{"compound": "SnGeSeTe", "space_group": "Amm2", "system": "-0.75% biaxial strain in the (001) plane", "method": "GGA-PBEsol", "longest distance from Se to its first shell of neighbours [Å]": 3.153, "strain normal to the (001) plane [%]": 0.025}
{"compound": "PbSe (lead selenide)", "space_group": "Cmcm, No. 63", "system": "at p = 2 GPa", "method": "rev-vdW-DF2", "longest distance from Se to its first shell of neighbours [Å]": 3.061, "change in volume [%]": -4.765}